Relaxed structures from a DFT study of these cases:
- an O vacancy with added NH near the interface of monoclinic HfO2(001) on amorphous SiO2
- an O vacancy near the interface of monoclinic HfO2(001) on amorphous SiO2

They can include metastable forms and reference structures, such as a clean host or a free molecule. Learned potentials proposed many of the starting structures, and made any amorphous part.

A periodic cell (HHf50NO177Si39, charge +1, net moment 1 μB), relaxed in r2SCAN:
268
Lattice="11.4649 0 0 0.1224 11.5557 0 0 0 26.6217" pbc="T T T"
O 10.482 1.855 0.103
O 0.521 4.096 0.052
O 2.886 8.655 0.105
O 7.937 8.856 0.112
O 3.442 11.337 0.086
O 1.169 6.747 0.212
O 6.155 4.172 0.297
O 2.779 2.313 0.507
O 9.644 5.322 0.53
O 0.591 9.33 0.522
O 7.452 0.277 0.616
Hf 5.679 11.423 0.673
O 5.465 7.025 0.762
Hf 3.554 6.796 0.962
Hf 9.998 9.036 0.977
Hf 0.777 2.254 1.215
Hf 7.76 4.514 1.238
Hf 9.122 0.806 1.398
Hf 4.725 3.206 1.368
Hf 0.132 5.6 1.58
Hf 2.411 10.12 1.551
Hf 6.829 8.011 1.676
O 1.192 0.334 1.775
O 8.313 2.711 1.814
O 3.618 4.912 1.757
O 5.86 9.751 1.89
O 10.638 7.376 2.01
O 5.477 1.472 2.355
O 10.134 10.713 2.406
O 0.917 3.794 2.541
O 7.755 6.188 2.465
O 3.298 8.378 2.577
O 10.816 1.771 2.738
O 8.62 8.693 2.73
O 6.301 4.047 2.822
O 1.685 6.295 2.82
O 3.863 10.991 2.777
O 3.548 2.872 3.226
O 10.326 5.135 3.233
O 8.14 0.579 3.282
O 1.25 9.758 3.276
O 5.897 7.605 3.501
Hf 0.218 0.025 3.648
Hf 7.151 2.319 3.679
Hf 2.631 4.639 3.688
Hf 9.502 6.993 3.71
Hf 4.847 9.375 3.743
Hf 3.983 1.078 4.019
Hf 10.866 3.376 4.147
Hf 1.781 7.955 4.123
Hf 8.679 10.329 4.096
Hf 6.328 5.712 4.167
O 1.944 0.811 4.405
O 8.863 3.049 4.522
O 4.329 5.418 4.476
O 6.669 10.052 4.464
O 11.237 7.571 4.577
O 5.873 1.339 5.034
O 1.314 3.659 5.096
O 8.229 5.951 5.12
O 10.559 10.571 5.056
O 3.658 8.269 5.162
O 11.154 1.49 5.331
O 4.384 10.746 5.348
O 6.61 3.807 5.389
O 2.071 6.103 5.416
O 8.962 8.412 5.386
O 3.604 2.073 5.903
O 1.375 9.001 5.919
O 8.292 11.343 5.929
O 10.507 4.42 5.959
O 5.968 6.62 6.057
Hf 1.6 1.765 6.267
Hf 8.491 4.083 6.343
Hf 10.867 8.649 6.34
Hf 6.295 10.989 6.289
Hf 3.939 6.386 6.369
Hf 9.921 0.442 6.709
Hf 5.328 2.772 6.706
Hf 3.124 9.673 6.733
Hf 0.782 5.097 6.771
Hf 7.71 7.373 6.783
O 2.155 11.469 7.035
O 4.373 4.557 7.132
O 6.739 9.158 7.113
O 9.019 2.28 7.175
O 11.341 6.896 7.26
O 6.236 1.078 7.661
O 1.655 3.391 7.702
O 10.896 10.302 7.658
O 8.589 5.686 7.773
O 4.02 7.984 7.772
O 0.117 1.32 7.927
O 4.798 10.547 7.931
O 7.033 3.652 7.994
O 2.451 5.954 8.04
O 9.365 8.219 8.059
O 8.838 0.098 8.535
O 4.288 2.453 8.538
O 2.011 9.314 8.503
O 11.149 4.745 8.627
O 6.674 7.065 8.686
Hf 1.115 11.133 8.85
Hf 7.927 1.894 8.906
Hf 5.681 8.839 8.94
Hf 3.335 4.238 8.955
Hf 10.255 6.555 9.074
Hf 4.726 0.62 9.274
Hf 0.176 2.927 9.341
Hf 7.117 5.239 9.412
Hf 2.512 7.579 9.448
Hf 9.393 9.851 9.368
O 2.737 0.252 9.665
O 5.113 4.92 9.845
O 7.41 9.549 9.754
O 9.665 2.346 9.981
O 0.532 7.165 9.979
O 11.27 10.187 10.243
O 6.611 0.862 10.255
O 2.027 3.208 10.28
O 8.982 5.421 10.397
O 4.431 7.764 10.396
O 0.513 1.06 10.454
O 7.361 3.329 10.529
O 5.15 10.251 10.522
O 2.841 5.626 10.614
O 9.726 7.985 10.787
O 4.338 1.641 11.066
O 2.117 8.896 11.105
O 11.254 3.89 11.245
O 8.985 10.963 11.174
Hf 2.342 1.229 11.507
O 6.735 6.162 11.513
Hf 9.22 3.701 11.589
Hf 4.73 5.94 11.607
Hf 7.063 10.486 11.614
Hf 10.596 0.234 11.679
Hf 0.16 8.334 11.729
Hf 6.139 2.233 11.78
Hf 3.868 9.482 11.913
Hf 1.561 4.612 11.996
Hf 8.418 7.069 12.385
O 7.55 8.806 12.424
O 3.03 11.161 12.367
O 5.028 3.886 12.464
O 1.48 6.905 12.531
O 2.547 2.918 12.817
O 11.158 10.133 12.799
O 7.21 0.722 12.875
O 9.647 1.704 12.877
O 0.711 0.704 12.996
O 4.012 7.719 13.013
O 7.614 3.14 13.059
O 9.398 5.028 13.073
O 5.464 10.539 13.085
O 3.297 5.381 13.222
O 10.517 7.188 13.228
Si 3.998 3.156 13.522
O 4.776 1.64 13.595
O 0.501 4.843 13.637
Si 2.726 6.862 13.566
Si 8.219 1.766 13.659
Si 10.63 5.663 13.944
Si 0.731 10.968 14.009
O 1.624 9.528 14.079
Si 4.991 0.086 14.219
O 8.029 6.899 14.356
O 3.897 3.571 15.035
O 3.852 11.068 15.006
O 2.298 7.239 15.086
N 10.716 10.973 15.08
H 10.179 0.318 15.322
O 8.178 1.668 15.287
O 1.313 0.129 15.409
O 6.08 0.263 15.391
O 10.443 5.436 15.54
Si 1.609 8.651 15.467
O 8.896 9.016 15.672
Si 8.12 7.562 15.799
O 11.507 8.54 15.858
Si 10.311 9.589 16.115
Si 6.84 1.388 16.249
Si 2.742 11.064 16.157
O 6.658 7.799 16.406
O 5.958 2.742 16.455
Si 4.56 3.593 16.494
O 2.406 9.519 16.574
O 4.739 5.158 16.83
O 8.897 6.763 17.002
Si 10.201 5.812 17.095
O 3.139 0.325 17.426
O 3.446 2.955 17.463
O 10.333 10.206 17.574
O 7.189 0.759 17.695
O 11.486 6.625 17.658
O 4.473 7.726 17.654
Si 5.99 8.315 17.772
O 6.268 9.901 17.818
Si 4.112 6.163 17.945
O 2.524 5.991 18.071
O 10.008 4.6 18.191
Si 2.955 1.675 18.302
O 1.398 1.764 18.694
Si 7 11.049 18.697
Si 1.137 6.362 18.796
Si 10.052 10.535 19.135
O 6.568 7.72 19.176
O 4.852 5.719 19.31
O 8.443 10.623 19.325
O 10.696 0.353 19.461
O 3.92 1.615 19.573
Si 10.666 4.354 19.691
O 0.62 5.14 19.717
O 1.319 7.698 19.667
Si 0.325 1.468 19.877
O 5.938 11.349 19.872
O 10.719 9.356 20.014
O 10.931 2.812 20.055
Si 6.065 6.467 20.07
O 7.311 5.482 20.301
Si 0.725 8.896 20.545
O 1.796 10.121 20.466
Si 4.782 0.772 20.637
O 9.735 4.904 20.891
O 1.158 0.999 21.202
O 5.767 1.775 21.413
O 3.659 0.003 21.55
Si 8.269 5.036 21.527
O 5.443 6.873 21.518
Si 2.179 11.241 21.594
O 5.179 4.238 21.98
O 7.701 3.606 22.101
O 0.576 8.454 22.093
Si 6.195 3.023 22.325
Si 5.007 5.735 22.587
O 8.255 6.198 22.68
O 1.706 10.62 23.035
O 3.516 5.867 23.129
Si 0.751 9.336 23.436
O 6.019 2.455 23.842
O 5.98 5.837 23.877
Si 7.374 6.61 23.997
O 10.775 9.809 23.967
O 10.124 0.703 24.326
O 7.102 8.175 24.259
O 11.213 2.998 24.413
O 1.702 4.669 24.366
O 8.276 10.419 24.499
O 3.509 1.438 24.576
Si 3.206 5.181 24.573
O 1.351 8.414 24.614
O 10.709 5.522 24.755
Si 9.803 10.771 24.807
Si 4.794 2.43 24.876
O 4.141 3.897 24.926
Si 0.318 4.367 25.062
Si 11.078 1.623 25.203
O 8.141 6.036 25.311
Si 7.267 9.422 25.295
O 1.114 1.086 25.674
O 3.44 6.216 25.734
O 5.935 10.209 25.718
Si 9.684 6.233 25.776
Si 2.749 1.106 25.972
O 10.137 7.743 26.009
Si 1.385 8.23 26.21
O 5.216 1.838 26.348
O 9.971 10.781 26.427

A periodic cell (HHf50NO177Si39, charge +1, net moment 1 μB), relaxed in r2SCAN:
268
Lattice="11.4649 0 0 0.1224 11.5557 0 0 0 26.6217" pbc="T T T"
O 10.487 1.846 0.11
O 0.515 4.088 0.056
O 2.874 8.645 0.083
O 7.936 8.847 0.111
O 3.44 11.328 0.081
O 1.159 6.737 0.202
O 6.158 4.17 0.297
O 2.775 2.306 0.501
O 9.642 5.323 0.526
O 0.587 9.322 0.5
O 7.453 0.269 0.621
Hf 5.68 11.419 0.682
O 5.457 7.027 0.759
Hf 3.547 6.794 0.963
Hf 9.996 9.032 0.978
Hf 0.779 2.249 1.222
Hf 7.762 4.509 1.24
Hf 9.122 0.802 1.405
Hf 4.729 3.205 1.374
Hf 2.407 10.111 1.541
Hf 0.131 5.596 1.583
Hf 6.826 8.003 1.679
O 1.19 0.326 1.77
O 8.314 2.706 1.813
O 3.618 4.909 1.754
O 5.862 9.747 1.892
O 10.636 7.373 2.005
O 5.478 1.466 2.357
O 10.133 10.706 2.404
O 0.918 3.79 2.543
O 7.752 6.183 2.465
O 3.296 8.376 2.566
O 10.819 1.765 2.743
O 8.617 8.688 2.732
O 6.3 4.042 2.821
O 1.688 6.293 2.814
O 3.86 10.986 2.772
O 3.549 2.869 3.227
O 10.328 5.133 3.234
O 8.143 0.576 3.288
O 1.249 9.752 3.268
O 5.892 7.601 3.499
Hf 0.22 0.019 3.652
Hf 7.151 2.317 3.684
Hf 2.632 4.637 3.691
Hf 9.503 6.991 3.714
Hf 4.845 9.374 3.745
Hf 3.981 1.073 4.022
Hf 1.78 7.952 4.125
Hf 8.677 10.323 4.101
Hf 10.868 3.372 4.152
Hf 6.329 5.709 4.169
O 1.944 0.809 4.405
O 8.864 3.053 4.514
O 4.331 5.416 4.475
O 6.666 10.048 4.467
O 11.237 7.574 4.573
O 5.874 1.336 5.035
O 1.318 3.657 5.097
O 8.231 5.951 5.118
O 10.559 10.571 5.055
O 3.658 8.27 5.159
O 11.156 1.489 5.339
O 6.61 3.805 5.385
O 2.073 6.103 5.413
O 8.964 8.411 5.391
O 4.383 10.746 5.351
O 3.605 2.066 5.905
O 1.376 8.996 5.922
O 8.292 11.333 5.935
O 10.509 4.413 5.959
O 5.971 6.623 6.057
Hf 1.602 1.761 6.277
Hf 8.492 4.08 6.342
Hf 10.868 8.648 6.348
Hf 6.293 10.989 6.296
Hf 3.941 6.385 6.37
Hf 9.919 0.44 6.714
Hf 5.328 2.772 6.708
Hf 3.122 9.675 6.74
Hf 0.785 5.093 6.774
Hf 7.712 7.375 6.79
O 2.145 11.463 7.035
O 4.374 4.557 7.129
O 6.747 9.163 7.123
O 9 2.267 7.154
O 11.337 6.891 7.252
O 6.23 1.077 7.663
O 1.661 3.386 7.703
O 10.895 10.302 7.659
O 8.593 5.685 7.768
O 4.024 7.982 7.773
O 0.114 1.317 7.944
O 4.796 10.546 7.941
O 7.036 3.656 7.99
O 2.455 5.95 8.038
O 9.369 8.22 8.073
O 8.842 0.103 8.547
O 4.299 2.461 8.542
O 2.017 9.32 8.513
O 11.159 4.744 8.62
O 6.684 7.07 8.688
Hf 7.926 1.903 8.909
Hf 1.107 11.135 8.866
Hf 3.339 4.238 8.961
Hf 5.693 8.844 8.95
Hf 10.255 6.546 9.078
Hf 4.722 0.626 9.284
Hf 0.171 2.929 9.349
Hf 7.13 5.237 9.41
Hf 2.526 7.575 9.444
Hf 9.397 9.861 9.382
O 2.719 0.293 9.65
O 5.123 4.939 9.837
O 7.418 9.545 9.781
O 9.652 2.426 9.921
O 0.543 7.141 9.963
O 11.275 10.172 10.241
O 6.616 0.865 10.263
O 2.027 3.21 10.283
O 8.985 5.417 10.389
O 4.448 7.771 10.395
O 0.48 1.057 10.513
O 7.351 3.338 10.531
O 5.16 10.257 10.537
O 2.854 5.628 10.622
O 9.729 7.956 10.815
O 4.335 1.649 11.065
O 2.134 8.853 11.111
O 11.255 3.905 11.245
O 8.998 10.955 11.197
Hf 2.336 1.232 11.522
O 6.754 6.181 11.538
Hf 9.218 3.693 11.592
Hf 4.753 5.942 11.606
Hf 7.068 10.492 11.642
Hf 0.178 8.283 11.725
Hf 10.626 0.16 11.768
Hf 6.144 2.231 11.789
Hf 3.879 9.463 11.914
Hf 1.557 4.61 11.992
O 3.035 11.144 12.299
O 5.048 3.917 12.448
Hf 8.435 7.084 12.421
O 7.55 8.816 12.468
O 1.5 6.869 12.554
O 9.658 1.738 12.812
O 2.553 2.925 12.817
O 11.219 10.022 12.761
O 7.225 0.708 12.884
O 4.031 7.684 13.012
O 0.743 0.649 13.095
O 7.629 3.125 13.053
O 9.392 5.042 13.084
O 5.423 10.556 13.129
O 3.315 5.344 13.249
O 10.546 7.181 13.269
Si 3.998 3.222 13.512
O 4.816 1.705 13.568
O 0.499 4.813 13.643
Si 2.751 6.832 13.582
Si 8.254 1.749 13.652
Si 10.639 5.646 13.96
O 1.677 9.578 14.135
Si 0.667 10.954 14.138
Si 4.946 0.155 14.213
O 8.107 6.957 14.424
N 10.502 10.835 14.777
O 3.888 3.555 15.05
O 3.702 11.353 14.958
O 2.339 7.24 15.098
O 8.153 1.694 15.273
O 6.02 0.279 15.409
Si 1.698 8.671 15.494
O 10.484 5.426 15.567
O 1.122 0.022 15.664
Si 8.133 7.454 15.932
Si 10.359 9.588 15.918
O 0.144 8.563 15.974
O 8.959 8.884 16.08
Si 6.834 1.405 16.218
Si 2.714 11.107 16.19
O 5.972 2.765 16.464
Si 4.572 3.6 16.495
O 6.649 7.726 16.465
O 2.574 9.516 16.563
O 4.739 5.169 16.82
Si 10.199 5.701 17.135
O 8.798 6.5 17.082
H 11.256 11.252 17.115
O 10.576 10.58 17.365
O 3.133 0.319 17.485
O 3.482 2.961 17.496
O 7.192 0.764 17.663
O 11.42 6.593 17.734
O 4.445 7.72 17.681
Si 5.964 8.297 17.797
O 6.254 9.886 17.8
Si 4.096 6.15 17.942
O 2.504 5.957 18.04
O 10.097 4.458 18.215
Si 3.018 1.682 18.342
Si 7.034 11.035 18.624
O 1.468 1.81 18.778
Si 1.138 6.33 18.805
O 8.548 10.576 19.108
Si 10.146 10.61 19.061
O 6.533 7.733 19.216
O 4.835 5.704 19.31
O 10.776 0.392 19.482
O 4.021 1.587 19.581
Si 10.709 4.323 19.745
O 1.388 7.665 19.666
O 0.654 5.124 19.766
O 10.832 9.344 19.755
O 6.075 11.331 19.886
Si 0.417 1.496 19.967
Si 6.044 6.452 20.079
O 10.999 2.806 20.205
O 7.299 5.474 20.301
O 1.85 10.116 20.437
Si 0.778 8.894 20.479
Si 4.88 0.733 20.64
O 9.732 4.914 20.885
O 1.242 0.964 21.262
O 5.836 1.739 21.442
Si 8.266 5.044 21.527
O 5.422 6.845 21.528
O 3.87 11.495 21.528
Si 2.268 11.192 21.601
O 5.184 4.204 21.983
O 0.5 8.512 22.024
O 7.717 3.612 22.116
Si 6.22 3.009 22.345
Si 5.002 5.7 22.595
O 8.249 6.213 22.67
O 1.789 10.548 23.023
O 3.512 5.834 23.131
Si 0.755 9.321 23.412
O 6.035 2.451 23.862
O 5.985 5.81 23.875
Si 7.368 6.606 23.996
O 10.803 9.845 23.952
O 10.103 0.712 24.331
O 7.078 8.167 24.262
O 11.201 2.995 24.417
O 1.7 4.647 24.372
O 8.287 10.389 24.487
O 3.518 1.427 24.576
Si 3.202 5.163 24.582
O 1.325 8.368 24.581
O 10.712 5.521 24.753
Si 9.805 10.77 24.807
Si 4.801 2.421 24.887
O 4.144 3.885 24.934
Si 0.313 4.361 25.068
Si 11.073 1.62 25.207
O 8.145 6.033 25.301
Si 7.265 9.414 25.297
O 1.113 1.074 25.654
O 3.435 6.208 25.732
O 5.941 10.214 25.715
Si 9.685 6.235 25.773
Si 2.746 1.097 25.969
O 10.135 7.747 25.996
Si 1.374 8.215 26.189
O 5.218 1.832 26.358
O 9.97 10.776 26.424

A periodic cell (HHf50NO177Si39, charge +2), relaxed in r2SCAN:
268
Lattice="11.4649 0 0 0.1224 11.5557 0 0 0 26.6217" pbc="T T T"
O 0.529 4.085 0.039
O 10.476 1.844 0.093
O 2.871 8.651 0.094
O 7.926 8.861 0.128
O 3.435 11.326 0.101
O 1.173 6.731 0.212
O 6.104 4.173 0.306
O 2.764 2.299 0.518
O 9.625 5.285 0.543
O 0.573 9.305 0.515
O 7.434 0.261 0.623
O 5.458 7.015 0.745
Hf 5.66 11.41 0.677
Hf 3.548 6.782 0.915
Hf 9.981 9.015 0.975
Hf 0.762 2.231 1.21
Hf 7.724 4.495 1.23
Hf 9.107 0.791 1.394
Hf 4.69 3.196 1.388
Hf 0.11 5.58 1.572
Hf 2.383 10.098 1.55
Hf 6.806 8.002 1.679
O 1.165 0.31 1.784
O 8.272 2.688 1.812
O 3.574 4.909 1.754
O 5.822 9.735 1.899
O 10.61 7.353 2.015
O 5.441 1.447 2.376
O 10.103 10.69 2.41
O 0.882 3.769 2.537
O 7.72 6.164 2.463
O 3.259 8.344 2.573
O 10.784 1.744 2.735
O 8.591 8.667 2.744
O 6.265 4.023 2.824
O 1.622 6.266 2.846
O 3.818 10.958 2.804
O 3.508 2.848 3.243
O 10.293 5.106 3.233
O 8.111 0.55 3.291
O 1.21 9.726 3.278
O 5.86 7.575 3.501
Hf 0.295 11.546 3.647
Hf 7.102 2.281 3.672
Hf 2.584 4.617 3.688
Hf 9.466 6.956 3.708
Hf 4.8 9.338 3.749
Hf 3.937 1.048 4.029
Hf 10.823 3.344 4.135
Hf 1.735 7.926 4.121
Hf 8.635 10.3 4.1
Hf 6.287 5.683 4.159
O 1.898 0.774 4.419
O 8.818 3.018 4.516
O 4.287 5.392 4.478
O 6.623 10.018 4.476
O 11.191 7.539 4.592
O 5.827 1.297 5.049
O 1.266 3.618 5.097
O 8.18 5.914 5.119
O 10.512 10.532 5.071
O 3.608 8.228 5.172
O 11.098 1.448 5.34
O 6.554 3.761 5.387
O 2.025 6.062 5.426
O 8.914 8.373 5.407
O 4.334 10.698 5.377
O 3.554 2.014 5.928
O 1.326 8.962 5.935
O 10.456 4.38 5.955
O 8.241 11.293 5.956
O 5.922 6.577 6.07
Hf 1.548 1.712 6.271
Hf 8.441 4.035 6.325
Hf 10.818 8.61 6.348
Hf 6.243 10.943 6.299
Hf 3.895 6.337 6.363
Hf 9.866 0.402 6.718
Hf 5.281 2.723 6.707
Hf 3.069 9.626 6.747
Hf 0.732 5.048 6.757
Hf 7.659 7.341 6.784
O 4.297 4.493 7.125
O 6.678 9.117 7.134
O 2.09 11.414 7.064
O 8.945 2.224 7.172
O 11.29 6.855 7.277
O 6.167 1.024 7.682
O 1.594 3.345 7.701
O 10.832 10.257 7.687
O 8.537 5.646 7.766
O 3.966 7.928 7.789
O 0.054 1.269 7.936
O 6.976 3.608 7.98
O 2.393 5.897 8.049
O 4.732 10.489 7.978
O 9.309 8.18 8.1
O 1.946 9.249 8.539
O 8.801 0.064 8.597
O 4.24 2.401 8.579
O 11.08 4.688 8.605
O 6.642 7.039 8.706
Hf 7.842 1.849 8.908
Hf 3.264 4.176 8.944
Hf 1.024 11.063 8.863
Hf 5.631 8.794 8.965
Hf 10.19 6.487 9.057
Hf 4.647 0.557 9.294
Hf 0.058 2.872 9.319
Hf 7.077 5.185 9.378
Hf 2.484 7.503 9.431
Hf 9.334 9.809 9.41
O 2.637 0.211 9.689
O 5.064 4.911 9.776
O 7.336 9.56 9.782
O 9.555 2.381 9.942
O 0.486 7.013 10.024
O 6.533 0.806 10.285
O 1.923 3.112 10.267
O 11.221 10.075 10.295
O 8.932 5.349 10.372
O 4.384 7.716 10.401
O 0.349 0.987 10.475
O 7.249 3.293 10.534
O 2.799 5.533 10.643
O 5.044 10.182 10.613
O 9.651 7.923 10.838
O 4.238 1.508 11.115
O 2.091 8.716 11.138
O 11.161 3.842 11.239
O 8.956 10.824 11.309
Hf 2.219 1.271 11.446
O 6.725 6.104 11.515
Hf 9.113 3.665 11.577
Hf 4.741 5.864 11.557
Hf 0.142 8.155 11.716
Hf 6.961 10.444 11.651
Hf 10.589 0.09 11.814
Hf 6.043 2.173 11.809
Hf 1.433 4.571 11.984
Hf 3.803 9.31 11.995
O 5.009 3.891 12.413
Hf 8.374 7.067 12.403
O 7.309 8.728 12.434
O 2.623 10.965 12.361
O 1.521 6.764 12.664
O 2.474 2.924 12.759
O 11.476 9.994 12.843
O 7.073 0.615 12.912
O 9.58 1.532 12.911
O 0.766 0.775 13.011
O 7.586 3.015 13.041
O 4.085 7.477 12.965
O 9.262 5.013 13.083
O 10.537 7.08 13.181
O 5.126 10.58 13.196
O 3.29 5.16 13.325
Si 3.864 3.369 13.507
Si 1.342 10.784 13.526
O 4.714 1.76 13.56
O 0.378 4.711 13.642
Si 2.807 6.684 13.64
Si 8.146 1.624 13.663
Si 10.533 5.577 13.957
O 2.183 9.327 13.989
Si 4.736 0.248 14.227
O 8.241 7.098 14.408
O 3.228 0.055 14.916
O 3.712 3.421 15.092
O 2.598 7.124 15.187
N 0.396 10.95 15.151
O 8.021 1.508 15.271
Si 1.94 8.583 15.437
O 9.405 9.267 15.41
O 5.732 0.277 15.494
O 10.356 5.36 15.557
Si 8.516 7.895 15.765
O 0.38 8.424 15.796
Si 10.851 9.708 15.985
O 1.014 0.15 16.221
H 0.773 1.091 16.165
Si 6.694 1.361 16.239
O 5.938 2.791 16.37
O 7.096 8.212 16.437
Si 2.819 11.162 16.367
Si 4.536 3.604 16.454
O 2.648 9.58 16.533
O 4.735 5.187 16.629
O 9.316 7.135 16.983
Si 10.367 5.905 17.087
O 0.368 6.455 17.487
O 4.766 7.699 17.487
O 10.665 10.245 17.477
O 3.356 0.382 17.564
O 3.545 3.032 17.589
O 7.057 0.828 17.708
Si 6.213 8.399 17.763
Si 4.342 6.172 17.855
O 6.168 9.991 17.941
O 2.793 6.072 18.235
O 10.046 4.81 18.279
Si 3.119 1.753 18.449
O 1.532 1.761 18.712
Si 7.033 11.109 18.721
Si 1.319 6.371 18.786
Si 10.181 10.584 18.994
O 5.224 5.64 19.091
O 8.56 10.665 19.088
O 6.762 7.753 19.156
O 10.775 0.421 19.379
O 1.327 7.765 19.582
O 4.075 1.686 19.708
Si 10.765 4.448 19.733
O 0.742 5.199 19.74
Si 0.398 1.509 19.869
O 11.036 2.877 19.978
Si 6.261 6.465 20.011
O 10.768 9.429 19.958
O 6.103 11.393 20.007
O 7.513 5.532 20.351
Si 0.755 8.938 20.508
O 1.848 10.15 20.454
Si 4.9 0.774 20.764
O 9.887 4.906 21.011
O 1.209 1.021 21.201
O 5.457 6.824 21.385
O 5.873 1.735 21.593
Si 8.404 5.06 21.614
Si 2.222 11.251 21.605
O 3.832 11.552 21.582
O 5.254 4.214 21.94
O 0.586 8.479 22.05
O 7.788 3.644 22.179
Si 6.284 3.052 22.409
Si 5.037 5.723 22.503
O 8.347 6.228 22.756
O 1.715 10.622 23.03
O 3.545 5.836 23.054
Si 0.75 9.335 23.417
O 5.996 5.859 23.8
O 6.077 2.557 23.947
Si 7.384 6.617 24.019
O 10.772 9.804 23.952
O 10.129 0.696 24.322
O 1.677 4.75 24.335
O 7.1 8.177 24.28
O 11.259 2.98 24.398
Si 3.203 5.205 24.519
O 8.273 10.42 24.505
O 3.534 1.437 24.588
O 1.335 8.401 24.597
O 10.659 5.48 24.76
Si 9.805 10.764 24.803
Si 4.798 2.461 24.909
O 4.094 3.905 24.92
Si 0.32 4.368 25.05
Si 11.088 1.614 25.196
Si 7.264 9.428 25.306
O 8.092 6.019 25.36
O 1.119 1.067 25.677
O 3.454 6.256 25.668
O 5.925 10.208 25.72
Si 9.651 6.199 25.79
Si 2.756 1.096 25.975
O 10.114 7.708 26.018
Si 1.373 8.214 26.195
O 5.195 1.842 26.381
O 9.968 10.767 26.426
